Task: estimate the transition-state theory on rev-vdW-DF2//r2SCAN+rVV10 result for (cyclopentadienyl)tris(dimethylamido)hafnium adsorbed on a full inhibitor layer of methanesulfonic acid (bound by MeSO3H + OH* → CH3SO3* + H2O; 3.4 per nm²), less one molecule per cell, on amorphous SiO2 with 4.1 OH per 100 Å² of surface (1.45 nm² supercell) (remark: not checked against measurements; one patch of a glass that a learned potential made; the slab has a lower form; with estimated vibrations).
Answer: log10 of the rate constant of molecular desorption in s⁻¹ (150 °C) 12.2

Q: What does HSE06 on r2SCAN geometries give for rhombohedral InGaZnO4 (R3m) with Ge substituting for 25% of the In (3.1×10²¹ dopants per cm³) (gallium and zinc occupying different crystal layers, neutral dopant superlattice, r2SCAN cell parameters of the undoped host, SOC excluded) (remark: this method missed its lab check)?
A: The rise of the absorption edge (undoped host with as many electrons in rigid bands) is 2.012 eV, the optical effective mass (undoped host with as many electrons in rigid bands) is 0.637 m_e and the unscreened plasma energy (undoped host with as many electrons in rigid bands) is 2.58 eV.

Task: estimate the PBEsol result for H at the coincidence interface of Ir(111) with bcc Ta(110) (one solute atom per 0.77 nm², matched at 6:5 surface cells, rotated by 19.5°, Ta strained by 0.8% and -1.3%) (remark: not checked against measurements; an idealized interface, with no sites tried inside the Ta).
Answer: segregation energy from an interstitial site in bulk Ir (negative if bound) (most stable site) -1.20 eV

Task: estimate the harmonic transition-state theory on r2SCAN+rVV10//rev-vdW-DF2 result for the elementary step AlBr* → Al* + Br* on the Al-terminated (110) surface of Al3Ti (remark: the same calculation in rev-vdW-DF2 missed its lab check on barriers).
Answer: log10 of the forward rate constant in s⁻¹ (200 °C) 4.5, log10 of the forward rate constant in s⁻¹ (300 °C) 5.9, log10 of the forward rate constant in s⁻¹ (400 °C) 6.9, log10 of the backward rate constant in s⁻¹ (300 °C, per site at unit coverages) 8.3 and log10 of the reaction probability per collision from the gas (300 °C) 0.0

Task: estimate the RPBE//rev-vdW-DF2 result for Al(N(CH3)2)(CH3)* → Al(CH3)* + N(CH3)2* on the Al-terminated Al3Ta(110) surface (remark: this method puts whole depositions too far uphill).
Answer: reaction energy (each species adsorbed separately) 0.42 eV

Task: estimate the PBEsol at r2SCAN's lattice result for the nitrogen self-interstitial adjacent to a hafnium dopant on an aluminum site in aluminum nitride (charge -2, Cs symmetry, local vibrational mode: the 2nd highest of 3, mostly of atoms other than the defect's N).
Answer: harmonic wavenumber (72-site cell, one k-point) 998 cm-1

Task: estimate the HSE06 on r2SCAN geometries result for an In atom (bonded to 5 O; 3.83 Å from the defect) at an O vacancy holding one H (charge -1; as H on metal; the missing O was bonded to 2 Ga and 1 Zn; nearest metals Ga at 1.4 Å, Ga at 1.4 Å, Zn at 1.9 Å, Ga at 3.8 Å and In at 3.8 Å) in amorphous InGaZnO4 of low density (5.24 g/cm³) (remark: such values missed their lab check, which had only other elements; a learned potential made the glass; metals trap two of the electrons, and in HSE06 such forms are almost never as stable as charge +1).
Answer: quadrupole coupling C_Q of ¹¹⁵In 272 MHz

Q: What does a mean-field microkinetic model on rev-vdW-DF2 (worse than guessing on published processes) give for the thermal ALD cycle MoO2Br2 / purge / HCHO / purge for Mo on Mo(110) (doses: 10 Pa for 2 s then 100 Pa for 10 s, with 5 s purges) (remark: this model missed its lab check; saturation is unsure, as dense layers rebuild the surface; no growth of Mo, with solid C favoured; that may be false, as this functional puts deposition too far uphill)?
A: The net Mo growth per cycle (100 °C) is 0.00 atoms/nm² and the net Mo growth per cycle (200 °C) is 0.00 atoms/nm².

Task: estimate the r2SCAN+rVV10 result for the etch step ClF3(g) → ClF2 (on 1 O) + F (on 1 Ti) (ClF3 breaking its Cl-F bond) on bare (110) surface of rutile TiO2 (1.15 nm² surface cell) (remark: not checked against measurements; no saddle was found; sensitive to the slab's thickness; the barrier from the intact adsorbed state is unknown).
Answer: activation barrier (from the start of the path) 0.00 eV

Q: What does r2SCAN+rVV10 give for tetrakis(dimethylamido)hafnium adsorbed on hydroxylated monoclinic ZrO2(-111), with 4.5 bridging OH per nm² (1.33 nm² cell) (remark: not checked against measurements; includes a rearrangement of the surface)?
A: The molecular adsorption energy (negative if bound) is -2.99 eV.

Q: What does optB88-vdW//rev-vdW-DF2 give for the reaction Ti(N(CH3)2)* + H* → Ti* + HN(CH3)2* on Si-terminated C49-TiSi2(021) (axes a < c < b) (remark: this method puts whole depositions too far uphill)?
A: The reaction energy (each species adsorbed separately) is 0.81 eV.

Q: What does r2SCAN give for N in an interstitial site at the coherent twin boundary with (111) twin plane in platinum (space group Fm-3m)?
A: The Bader charge of N (on the lowest site in the fault) is -0.73 e, the distance from N to its nearest atom (on the lowest site in the fault) is 1.927 Å, the Bader charge of N (far from the fault) is -0.73 e, the distance from N to its nearest atom (far from the fault) is 1.923 Å and the relaxation volume (far from the fault) is 11.0 Å³.